Computed values

1. monoclinic In₆AlGa₃P₂As₈ in C2, monoclinic: HSE06 hybrid DFT ΔEf -0.40 eV per atom
2. rhombohedral B₄PAsSb₂ in R3m, rhombohedral: HSE06 hybrid DFT (remark: doubtful: it includes the strain energy of another functional's geometry) ΔEf 0.12 eV per atom
3. monoclinic Zr₅Te₃S in Cm, monoclinic: r2SCAN meta-GGA ΔEf -1.08 eV per atom
4. tetragonal Ba₂AgZn₃Sb₄ in P-4m2, tetragonal: DFT (PBEsol) ΔEf -0.50 eV per atom
5. LiLuS2 in I41/amd: r2SCAN meta-GGA ΔEf -2.11 eV per atom
6. tetragonal Ni₄AgAl₅ in P4/mmm, tetragonal: r²SCAN+rVV10 ΔEf -0.54 eV per atom
7. rhombohedral Sn₂Te₃ in R-3m, rhombohedral: DFT (PBEsol) (remark: doubtful: it includes the strain energy of another functional's geometry) ΔEf -0.21 eV per atom
8. tetragonal WPt₃CuAg in I4/mmm, tetragonal: OFR2 (remark: doubtful: it includes the strain energy of another functional's geometry) ΔEf -0.14 eV per atom
9. rhombohedral Ga₄Al₂N₃AsP₂ in R3, rhombohedral: DFT (PBEsol) ΔEf -0.39 eV per atom
10. hexagonal Sc₃Zr in P-6m2, hexagonal: rev-vdW-DF2 (remark: doubtful: it includes the strain energy of another functional's geometry) ΔEf 0.01 eV per atom
11. orthorhombic CdIrSn₂ in Cmcm, orthorhombic: PET-MAD-S 1.6 (machine-learned potential) ΔEf -0.16 eV per atom
12. tetragonal LuScV₂O₈ in I-4, tetragonal: r2SCAN meta-GGA ΔEf -3.20 eV per atom